DFT results

With r2SCAN, we obtain for SrRhCu₂ (R3̄m, #166) a ρ × λ (worst axis) of 39.8 ×10⁻¹⁶ Ω m².
With r2SCAN, we obtain for Mg₂Co₅GaSi₂ (P4/mbm, #127) a ρ × λ (worst axis) of 49.2 ×10⁻¹⁶ Ω m².
Calculations on W₂Zn₉Ga₃ (P3̄m1, #164) with r2SCAN yield a ρ × λ (worst axis) of 19.7 ×10⁻¹⁶ Ω m².
Calculations on YIrGa₂ (Cmcm, #63) with r2SCAN yield a ρ × λ (worst axis) of 14.7 ×10⁻¹⁶ Ω m².
Calculations on Ca₂Au₇Zn (P4̄m2, #115) with r2SCAN yield a ρ × λ (worst axis) of 17.9 ×10⁻¹⁶ Ω m².
With r2SCAN, we obtain for CuAuAl₄ (P4/mmm, #123) a ρ × λ (worst axis) of 15.7 ×10⁻¹⁶ Ω m².
With r2SCAN, we obtain for Ti4W2C3P3 (C2/c) a ρ × λ (worst axis) of 26.4 ×10⁻¹⁶ Ω m².
With r2SCAN, we obtain for Ag2InGa3 (R-3m) a ρ × λ (worst axis) of 14.9 ×10⁻¹⁶ Ω m².
Calculations on IrAl2 (Cmcm) with r2SCAN yield a ρ × λ (worst axis) of 62.4 ×10⁻¹⁶ Ω m².
With r2SCAN, we obtain for Ni₃Rh₃Ga₂ (Pmmm, #47) a ρ × λ (worst axis) of 33.7 ×10⁻¹⁶ Ω m².
With r2SCAN, we obtain for Y₆AsO₁₂ (R3̄, #148) a ρ × λ (worst axis) of 123 ×10⁻¹⁶ Ω m² and a transport spin polarization P_t of -100 %.
Calculations on MgPtIn₄ (I4/mcm, #140) with r2SCAN yield a ρ × λ (worst axis) of 21.7 ×10⁻¹⁶ Ω m².